We ran r²SCAN on Y₃As₂P (P3̄m1) and found that its interband part of Im ε(ω) at a photon energy of 3 eV is 9.5 and its interband part of Im ε(ω) at a photon energy of 5 eV is 9.2.
We ran r²SCAN on CuLiNaF₄ (Imma) and found that its n-type DOS effective mass is 9.7 m_0, its effective density of states in the conduction band at 300 K is 7.6e+20 cm^-3, its spacing of the two lowest conduction bands in the spin channel of the CBM is 0.11 eV, its hole mass is 5.1 m_0, its hole DOS effective mass is 13 m_0 and its effective density of states in the valence band at 300 K is 1.2e+21 cm^-3.
When Ag₃Br₂Cl₂ (P1̄) is calculated with r2SCAN+rVV10, the interband part of Im ε(ω) at a photon energy of 3 eV is 0.21 and the interband part of Im ε(ω) at a photon energy of 5 eV is 2.0.
We ran r²SCAN on SrTi2O5 (Cmcm) and found that its n-type DOS effective mass is 3.2 m_0, its effective density of states in the conduction band at 300 K is 1.4e+20 cm^-3, its energy distance from the lowest conduction band to the next is 0.00 eV, its hole mass is 1.2 m_0, its hole DOS effective mass is 3.7 m_0 and its effective density of states in the valence band at 300 K is 1.8e+20 cm^-3.
When rutile VO₂ is calculated with r2SCAN+U shifted to the HSE06 gap, the calculated absorption threshold measured from the band-gap energy is 0.23 eV, the absorption threshold for vertical transitions at α = 10 μm⁻¹ is 2.25 eV, the direct absorption coefficient at 589 nm is 1.2 per μm and the ideal solar cell efficiency η (thickness L = 0.5 μm, direct absorption) is 17.8 %.
We ran r²SCAN on AlGaScLa (F4̄3m) and found that its number of electrons in occupied 5d states per La atom is 2.6, its DOS-weighted average of E − EF over occupied La 5d states is -2.40 eV, its number of electrons in occupied 4f states per La atom is 0.2, its DOS-weighted average of E − EF over occupied La 4f states is -1.07 eV, its number of electrons in occupied 3d states per Sc atom is 1.7 and its DOS-weighted average of E − EF over occupied Sc 3d states is -1.46 eV.
When MnTlNa₂O₄ (P2/m) is calculated with r2SCAN+U, the net magnetic moment μ is 0.00 μ_B/atom.
We ran r2SCAN shifted to the HSE06 gap on AlYBa₂O₅ (P2₁/c) and found that its absorption threshold for vertical transitions at α = 1 μm⁻¹ is 5.60 eV, its calculated absorption threshold measured from the band-gap energy is 0.23 eV, its absorption threshold for vertical transitions at α = 10 μm⁻¹ is 6.25 eV, its direct absorption coefficient at 589 nm is 0.00 per μm and its ideal solar cell efficiency η (thickness L = 0.5 μm, direct absorption) is 0.0 %.
We ran r2SCAN+rVV10 on C₁₄H₁₆O₃S (P1̄) and found that its number of electrons in occupied 3p states per S atom is 4.0 and its occupied S 3p band center relative to the valence band maximum is -2.51 eV.
We ran r²SCAN on Mg6ZnSb (Amm2) and found that its real part of the relative permittivity at 633 nm is -24 and its imaginary part of the relative permittivity at 633 nm is 33.
When CoOBr₂ (Immm) is calculated with HSE, the max abs(m) in Co atomic spheres is 2.40 μ_B, the max abs(m) in O atomic spheres is 0.50 μ_B and the max abs(m) in Br atomic spheres is 0.29 μ_B.
When C₁₂H₁₄N₂O₃ (P1̄) is calculated with r2SCAN+rVV10, the formation energy is -0.14 eV atom⁻¹.
We ran r2SCAN+U on MnP₃O₉ (Cc) and found that its second-order elastic constant C46 is 9.6 GPa.
We ran r2SCAN+rVV10 on BiMg₂Cs₂P (P4mm) and found that its energy spacing of the two uppermost valence bands is 0.00 eV.
We ran r²SCAN on Ti4MoRh3 (I4/mmm) and found that its atomic volume is 14.8 Å^3/atom.
When Pt₉Pd₂Ru (P4/mmm) is calculated with r²SCAN, the orbital-resolved DOS at EF for Ru 4d (eV⁻¹ per Ru atom) is 1.32, the orbital-resolved DOS at EF for Pd 4d (eV⁻¹ per Pd atom) is 1.25 and the orbital-resolved DOS at EF for Pt 5d (eV⁻¹ per Pt atom) is 1.42.
When NpTlNa₂Br₆ (R3) is calculated with r2SCAN+rVV10, the n-type DOS effective mass is 17 m_0, the effective density of states in the conduction band at 300 K is 1.8e+21 cm^-3, the spacing of the two lowest conduction bands in the spin channel of the CBM is 0.10 eV, the ΔE from CBM to opposite-spin CBM is 0.77 eV, the hole DOS effective mass is 14 m_0 and the effective density of states in the valence band at 300 K is 1.3e+21 cm^-3.
We ran r²SCAN on Mo₃VGaS₈ (R3m) and found that its main component Vzz of the EFG tensor at Ga is -0.41 ×10²¹ V/m², its asymmetry parameter of the electric field gradient at Ga is 0.00, its absolute value of eQV_zz/h at the gallium nucleus is 1.69 MHz, its highest nuclear quadrupole resonance frequency of gallium is 0.843 MHz, its main component Vzz of the EFG tensor at V is 0.26 ×10²¹ V/m² and its asymmetry parameter of the electric field gradient at V is 0.00.
We ran r2SCAN+rVV10 on Ra₃P₄ (Fdd2) and found that its number of electrons in occupied 3p states per P atom is 4.2 and its occupied P 3p band center relative to the valence band maximum is -2.53 eV.
We ran r²SCAN on Ca2LaZn9 (R-3m) (remark: metallic, and in good metals electrons carry most of the heat) and found that its ratio of bulk modulus to shear modulus is 1.83, its longitudinal wave velocity is 4.35 km s⁻¹, its vt is 2.45 km s⁻¹, its average sound speed v_avg is 2.72 km s⁻¹, its Debye temperature is 306 K and its minimum lattice thermal conductivity is 0.73 W/mK.
We ran r2SCAN+U shifted to the HSE06 gap on RbMnP₂O₈ (P1̄) and found that its refractive index n for 589 nm light polarised at 28° to the c axis is 1.16, its index of refraction at 14° to the a-axis for a wavelength of 589 nm is 2.02 and its n (λ = 589 nm, E at 39° to b) is 2.09.
When IrBiTe (P2₁/c) is calculated with r2SCAN+rVV10, the R at λ = 450 nm is 52 %, the R at λ = 550 nm is 50 %, the R at λ = 633 nm is 51 % and the R at λ = 650 nm is 51 %.
We ran r²SCAN on ScIr4B (P6/mmm) and found that its wavelength of the dip in reflectivity is 450 nm and its R_min at the reflectivity dip is 56 %.
We ran r²SCAN on Ga₂Ru₃Sc (Cmmm) and found that its plasma energy is 4.47 eV, its RMS Fermi velocity is 3.98 ×10⁵ m/s, its electrical resistivity times electron MFP is 11.3 ×10⁻¹⁶ Ω m², its plasma frequency along the direction where it is lowest is 3.82 eV, its largest principal value of ωp is 5.39 eV and its resistivity scaling figure of merit ρλ for the best axis is 8.44 ×10⁻¹⁶ Ω m².